Crystal & Symmetry & System & Theory & Result \\
\hline
ZnY2GeN4 & I-42m & - & HSE06 & calculated band gap 1.91 eV \\
rhombohedral C$_{3}$Ti$_{2}$V$_{2}$ & R3m, no. 160 & under biaxial strain of +2% in the (0001) plane & MN15-L & density of states within about 0.2 eV of the Fermi level 0.397 states/eV per atom \\